DFT results

crystal  space group  method  remark  energy of mixing from Zr3Zn2In and Zr3Zn2Sn in the P4/mmm structure [meV/atom]
Zr₆Zn₄InSn  I4/mmm, #139  optB86b-vdW  doubtful: it includes the strain energy of another functional's geometry  -8.781